We ran TASK on r2SCAN geometries on In:MgZnO2 (Pmc2₁) at [In] = 6.6×10²⁰ cm⁻³, i.e. 3.12% of the Mg sites (ordered alloy, periodic array of neutral dopants, at the undoped r2SCAN lattice, no spin-orbit coupling) (remark: not checked against measurements) and found that its Fermi level relative to the conduction band minimum is 0.557 eV.